Calculated properties

Within r²SCAN+rVV10, PdICl (R-3) is found to have a magnetic moment of 0.0 μB/atom.